(C2H10N2)(Br2)Br2 in C2/m by r2SCAN+rVV10 -> formation energy -0.4 eV per atom
AlB4Np in Pbam by DFT-r2SCAN -> formation energy -0.5 eV per atom